DFT results

Task: estimate the B3LYP-D4/C-PCM result for the fourth intermediate in the aqueous cleavage of the Si-O bond of SiF3-OZr(OH)3 (a cluster model of a silicate of Zr) by HF (3 further explicit waters, etchant at 1 mol/L, associative path; at this point: adduct).
Answer: Si-O distance (bond to the leaving group) 1.844 Å

Task: estimate the B3LYP-D4/C-PCM result for the second intermediate in the aqueous cleavage of the Si-O bond of Si(C6H5)(OH)2-OSiH3 (a cluster model of a low-k film or a silane's monolayer) by HF (3 further explicit waters, etchant at 1 mol/L, associative path; at this point: adduct).
Answer: Si-O distance (bond to the leaving group) 1.951 Å, Si-F distance (new bond) 1.709 Å and angle between the new bond and the bond to the leaving group 175 degrees

Q: What does B3LYP-D4/C-PCM give for the second transition state in the aqueous cleavage of the Si-O bond of Si(OSiH3)3-OH (a cluster model of SiO2) by F⁻ with NH4⁺ (3 further explicit waters, etchant at 1 mol/L, its parts already together, associative path; at this point: Si-O breaks and H transfer)?
A: The Si-O distance (bond to the leaving group) is 2.316 Å and the magnitude of the imaginary frequency is 134 cm-1.

Task: estimate the B3LYP-D4/C-PCM result for the first transition state in the aqueous acid hydrolysis of the Si-O bond of Si(OH)F2-OSiH3 (a cluster model of SiO2) with H3O⁺ (2 further explicit waters, etchant at 1 mol/L, associative path; at this point: Si-O forms).
Answer: Si-O distance (bond to the leaving group) 1.601 Å, magnitude of the imaginary frequency 140 cm-1, Si-O distance (forming bond) 2.302 Å and angle between the forming bond and the bond to the leaving group 83 degrees

Task: estimate the B3LYP-D4/C-PCM result for the second transition state in the aqueous cleavage of the Si-O bond of Si(OH)2-O in the ring Si(OH)2O(SiH2O)2 (a cluster model of strained SiO2) by F⁻ with NH4⁺ (3 further explicit waters, etchant at 1 mol/L, its parts already together, associative path; at this point: Si-O breaks).
Answer: Si-O distance (bond to the leaving group) 2.353 Å and magnitude of the imaginary frequency 183 cm-1

Task: estimate the B3LYP-D4/C-PCM result for the second transition state in the aqueous cleavage of the Si-O bond of Si(NH2)2(OH)-OSiH3 (a cluster model of silicon oxynitride) by HF2⁻ with NH4⁺ (3 further explicit waters, etchant at 1 mol/L, its parts already together, associative path; at this point: H transfer).
Answer: Si-O distance (bond to the leaving group) 1.650 Å and magnitude of the imaginary frequency 1011 cm-1

Task: estimate the B3LYP-D4/C-PCM result for the second transition state in the aqueous cleavage of the Si-O bond of Si(OH)3-OH by water (helped by H2PO4⁻) (3 further explicit waters, etchant at 1 mol/L, associative path; at this point: H transfer).
Answer: Si-O distance (bond to the leaving group) 1.801 Å and magnitude of the imaginary frequency 319 cm-1

Task: estimate the B3LYP-D4/C-PCM result for the transition state in the aqueous cleavage of the Si-O bond of Si(C2H5)(CH3)2-OSiH3 (a cluster model of a silylated oxide or low-k film) by acid hydrolysis with H3O⁺ (3 further explicit waters, etchant at 1 mol/L, direct path with no adduct; at this point: Si-O forms, Si-O breaks and 2 H transfers).
Answer: Si-O distance (bond to the leaving group) 1.876 Å, magnitude of the imaginary frequency 79 cm-1, Si-O distance (forming bond) 2.472 Å and angle between the forming bond and the bond to the leaving group 175 degrees

Q: What does ωB97X-D3(BJ) give for the transition state of the gas-phase protolysis Si(OCH3)2(OH)2 + H2O → Si(OCH3)(OH)3 + CH3OH (singlet path)?
A: The Si-O distance (breaking bond) is 1.82 Å, the Si-O Mayer bond order (breaking bond) is 0.71, the H-O distance (breaking bond) is 1.31 Å, the H-O Mayer bond order (breaking bond) is 0.38, the Si-O distance (forming bond) is 1.90 Å and the Si-O Mayer bond order (forming bond) is 0.81.

Task: estimate the B3LYP-D4/C-PCM result for the second transition state in the aqueous cleavage of the Si-O bond of Si(CH3)F2-OSiH3 (a cluster model of a low-k organosilicate) by acid hydrolysis with H3O⁺ (3 further explicit waters, etchant at 1 mol/L, associative path; at this point: H transfer).
Answer: Si-O distance (bond to the leaving group) 1.830 Å and magnitude of the imaginary frequency 372 cm-1

Q: What does B3LYP-D4/C-PCM give for the first transition state in the aqueous cleavage of the Si-O bond of Si(OSi(OH)3)F2-OSi(OH)3 (a cluster model of SiO2) by water (helped by H3PO4) (3 further explicit waters, etchant at 1 mol/L, associative path; at this point: Si-O forms)?
A: The Si-O distance (bond to the leaving group) is 1.616 Å, the magnitude of the imaginary frequency is 182 cm-1, the Si-O distance (forming bond) is 2.282 Å and the angle between the forming bond and the bond to the leaving group is 80 degrees.

Q: What does B3LYP-D4/C-PCM give for the third transition state in the aqueous cleavage of the Si-O bond of Si(OH)F2-OH by HF with HCl (3 further explicit waters, etchant at 1 mol/L, its parts already together, associative path; at this point: Si-O breaks)?
A: The Si-O distance (bond to the leaving group) is 2.178 Å and the magnitude of the imaginary frequency is 140 cm-1.